DFT results

With rev-vdW-DF2, we obtain for MoI₄ on Si-terminated tetragonal MoSi₂(112) in the presence of preadsorbed iodine (5.6 × 10¹⁴ atoms/cm²) (supercell area of 1.24 nm²) (remark: the surface itself rearranges; an adsorbed state may be short-lived; the search may have missed a lower arrangement of the layer) a longest Mo-I bond length within the adsorbate of 2.58 Å.